Calculated properties

Q: What does HSEsol give for SeOCl2 (space group P2_1/m, No. 11) (at 2 GPa)?
A: The calculated band gap E_g is 3.55 eV.

Task: estimate the r2SCAN+D4+SOC result for Al5GaSb5As (space group P1, No. 1).
Answer: electron band mass 0.18 m₀